Computed values

Task: estimate the transition-state theory on ωB97M-V//r2SCAN+rVV10 result for the reaction [C6H5N]H* + Ru(EtCp)2 → [C6H5N]Ru(EtCp)* + EtCpH (Ru(EtCp)2 = bis(ethylcyclopentadienyl)ruthenium) at a full inhibitor layer of aniline (bound by aniline + OH* → C6H6N* + H2O; 4.6 per nm²) on hydroxylated monoclinic HfO2(-111) surface with 2.3 terminal and 2.3 bridging OH groups per nm² (in-plane cell area 1.31 nm², pressure of the gas 10 Pa) (remark: not checked against measurements; from a constrained structure, not a true saddle; with estimated vibrations).
Answer: activation energy for reaction out of the adsorbed state from the Arrhenius equation at 250 °C 10.75 eV, log10 of the rate constant from the adsorbed state in s⁻¹ at 250 °C -90.4 and log10 of the probability of reaction per gas-surface collision at 250 °C -102.7

Q: What does transition-state theory on optB88-vdW//r2SCAN+rVV10 give for the reaction C6H15Si* + H2 → C6H16Si + H* at a full inhibitor layer of butyl(dimethylamino)dimethylsilane (bound by SiMe2(nBu)(NMe2) + H* → SiC6H15* + C2H7N; 2.1 per nm²) on amorphous SiO2 with 4.1 OH per nm² (1.45 nm² cell, gas at 10 Pa) (remark: r2SCAN+rVV10 missed its lab check on layers' densities and losses; one patch of a glass that a learned potential made; the slab has a lower form)?
A: The activation energy for reaction out of the adsorbed state from the Arrhenius equation at 250 °C is 2.50 eV, the log10 of the rate constant from the adsorbed state in s⁻¹ at 250 °C is -12.8, the log10 of the back-reaction rate constant in s⁻¹ at 250 °C is 0.8, the log10 k in s⁻¹ for the product desorption step at 250 °C is 11.5 and the log10 of the probability of reaction per gas-surface collision at 250 °C is -27.2.

Q: What does transition-state theory on r2SCAN+rVV10 give for the reaction RuCpEt(CO)2 → C9H9O2Ru* + H* (by C-H scission; RuCpEt(CO)2 = dicarbonyl(cyclopentadienyl)(ethyl)ruthenium) on bare cobalt(0001) (in-plane cell area 0.84 nm², pressure of the gas 10 Pa) (remark: this method missed its lab check on sticking probabilities; with estimated vibrations)?
A: The activation energy for reaction out of the adsorbed state from the Arrhenius equation at 250 °C is 0.22 eV, the log10 of the first-order pre-exponential factor for reaction of the adsorbed species in s⁻¹ at 250 °C is 13.5, the log10 of the rate constant from the adsorbed state in s⁻¹ at 250 °C is 11.3, the log10 of the back-reaction rate constant in s⁻¹ at 250 °C is 11.5 and the log10 of the probability of reaction per gas-surface collision at 250 °C is 0.0.

Task: estimate the transition-state theory on rev-vdW-DF2//r2SCAN+rVV10 result for the reaction Ru(EtCp)2 → Ru(EtCp)* + EtCp* (Ru(EtCp)2 = bis(ethylcyclopentadienyl)ruthenium) on clean c-TaN(100), distorted (in-plane cell area 1.54 nm², pressure of the gas 10 Pa) (remark: this method missed its lab check on sticking probabilities; a higher saddle may lie on the way; a structure isn't fully relaxed; its electronic state is in doubt; the ideal slab's distortion is peculiar to this cell; the saddle may be that of another motion).
Answer: activation energy for reaction out of the adsorbed state from the Arrhenius equation at 250 °C 0.90 eV, log10 of the rate constant from the adsorbed state in s⁻¹ at 250 °C 3.6, log10 of the back-reaction rate constant in s⁻¹ at 250 °C -6.8 and log10 of the probability of reaction per gas-surface collision at 250 °C -6.0

Q: What does transition-state theory on r2SCAN+rVV10 give for the reaction Mo(MeCp)(CO)(NO)* + H2 → MoH(CO)(NO)* + MeCpH on amorphous MoO3 with 4.1 OH per nm² (a model of molybdenum's native oxide), carrying the product of Mo(MeCp)(CO)2(NO) → Mo(MeCp)(CO)(NO)* + CO (1.46 nm² cell, gas at 10 Pa) (remark: not checked against measurements; a higher saddle may lie on the way; a lower path may exist; a spin crossing wasn't calculated; one patch of a glass that a learned potential made; the precursor's own reaction is doubtful)?
A: The activation energy for reaction out of the adsorbed state from the Arrhenius equation at 250 °C is 1.59 eV, the log10 of the first-order pre-exponential factor for reaction of the adsorbed species in s⁻¹ at 250 °C is 11.5, the log10 of the rate constant from the adsorbed state in s⁻¹ at 250 °C is -3.8, the log10 of the back-reaction rate constant in s⁻¹ at 250 °C is 3.5 and the log10 of the probability of reaction per gas-surface collision at 250 °C is -16.9.

Task: estimate the transition-state theory on rev-vdW-DF2//r2SCAN+rVV10 result for the reaction C7H18NSi* + H2 → SiMe3(NEt2) + H* at a full inhibitor layer of (diethylamino)trimethylsilane (bound by SiMe3(NEt2) → SiC7H18N* + ½ H2; 1.9 per nm²) on bare ruthenium(0001) (in-plane cell area 1.57 nm², pressure of the gas 10 Pa) (remark: r2SCAN+rVV10 missed its lab check on layers' densities and losses; includes a rearrangement of the surface; the adsorbed molecule has a nearly broken bond; the saddle covers only part of the step).
Answer: activation energy for reaction out of the adsorbed state from the Arrhenius equation at 250 °C 0.03 eV and log10 of the rate constant from the adsorbed state in s⁻¹ at 250 °C 12.8

Q: What does transition-state theory on optB88-vdW//r2SCAN+rVV10 give for the reaction HfCl4 → HfCl3* + Cl* on clean β-Mo2N-type tetragonal W2N(001) (in-plane cell area 1.46 nm², pressure of the gas 10 Pa) (remark: r2SCAN+rVV10 missed its lab check on sticking probabilities; its electronic state is in doubt; the slab has a lower form)?
A: The activation energy for reaction out of the adsorbed state from the Arrhenius equation at 250 °C is 0.81 eV, the log10 of the rate constant from the adsorbed state in s⁻¹ at 250 °C is 5.4 and the log10 of the forward rate per site in s⁻¹ at 250 °C, ignoring the reverse reaction is 4.1.

Q: What does transition-state theory on rev-vdW-DF2//r2SCAN+rVV10 give for the reaction O-H* + MoCl5 → O-MoCl4* + HCl on Si0.5Ge0.5(100) terminated with OH on the Si atom and H on the Ge atom of every dimer, on alternate sides of the row (in-plane cell area 1.22 nm², pressure of the gas 10 Pa) (remark: this method missed its lab check on sticking probabilities; one random arrangement of the alloy)?
A: The activation energy for reaction out of the adsorbed state from the Arrhenius equation at 250 °C is 0.53 eV, the log10 of the rate constant from the adsorbed state in s⁻¹ at 250 °C is 7.2, the log10 of the back-reaction rate constant in s⁻¹ at 250 °C is 9.7 and the log10 of the probability of reaction per gas-surface collision at 250 °C is 0.0.

Q: What does transition-state theory on optB88-vdW//r2SCAN+rVV10 give for the reaction Ru(tmm)(CO)3 → Ru(tmm)(CO)2* + CO* (Ru(tmm)(CO)3 = tricarbonyl(trimethylenemethane)ruthenium) at a full inhibitor layer of (dimethylamino)trimethylsilane (bound by SiMe3(NMe2) → SiC5H14N* + ½ H2; 2.0 per nm²) on bare Cu(100) (1.01 nm² cell, gas at 10 Pa) (remark: not checked against measurements; with estimated vibrations)?
A: The activation energy for reaction out of the adsorbed state from the Arrhenius equation at 250 °C is 1.72 eV, the log10 of the rate constant from the adsorbed state in s⁻¹ at 250 °C is -3.8, the log10 of the back-reaction rate constant in s⁻¹ at 250 °C is 7.4 and the log10 of the forward rate per site in s⁻¹ at 250 °C, ignoring the reverse reaction is -11.1.

Task: estimate the transition-state theory on r2SCAN+rVV10 result for the reaction [C4H9S]* + HfCpCl3 → Cl* + [C4H9S]Hf(C5H5)Cl2 (HfCpCl3 = trichloro(cyclopentadienyl)hafnium) at a full inhibitor layer of butanethiol (bound by BuSH → C4H9S* + ½ H2; 6.1 per nm²) on bare W(110) (1.48 nm² cell, gas at 10 Pa) (remark: not checked against measurements; an inhibitor lifts off the surface, over an unknown barrier; from a constrained structure, not a true saddle; includes a rearrangement of the surface; the top may be a constrained point on the way into the layer; with estimated vibrations).
Answer: activation energy for reaction out of the adsorbed state from the Arrhenius equation at 250 °C 2.99 eV, log10 of the first-order pre-exponential factor for reaction of the adsorbed species in s⁻¹ at 250 °C 12.2, log10 of the rate constant from the adsorbed state in s⁻¹ at 250 °C -16.6 and log10 of the probability of reaction per gas-surface collision at 250 °C -32.4

Task: estimate the transition-state theory on optB88-vdW//r2SCAN+rVV10 result for the reaction MoCl5 → MoCl4* + Cl* at a full inhibitor layer of butanethiol (bound by BuSH → C4H9S* + ½ H2; 5.4 per nm²), less one molecule per cell, on bare platinum(111) (in-plane cell area 1.67 nm², pressure of the gas 10 Pa) (remark: not checked against measurements; from a constrained structure, not a true saddle; the inhibitors move aside, over an unknown barrier; with estimated vibrations).
Answer: activation energy for reaction out of the adsorbed state from the Arrhenius equation at 400 °C 0.76 eV, log10 of the rate constant from the adsorbed state in s⁻¹ at 400 °C 7.5, log10 of the back-reaction rate constant in s⁻¹ at 400 °C 6.6 and log10 of the forward rate per site in s⁻¹ at 400 °C, ignoring the reverse reaction 3.7

Task: estimate the transition-state theory on optB88-vdW//r2SCAN+rVV10 result for the reaction WF5* + H2 → WHF4* + HF on Cu2O(100) terminated by 5.6 bridging OH per nm² (native Cu oxide model) with the chemisorbed product of WF6 at O-H*, namely O-WF5*, after HF is eliminated (in-plane cell area 1.43 nm², pressure of the gas 10 Pa) (remark: not checked against measurements; the path was followed in a higher electronic state).
Answer: activation energy for reaction out of the adsorbed state from the Arrhenius equation at 250 °C 1.64 eV, log10 of the rate constant from the adsorbed state in s⁻¹ at 250 °C -5.7, log10 of the back-reaction rate constant in s⁻¹ at 250 °C 9.1, EA (Arrhenius) for volatile product desorption at 250 °C 0.43 eV, log10 k in s⁻¹ for the product desorption step at 250 °C 11.0 and log10 of the probability of reaction per gas-surface collision at 250 °C -18.6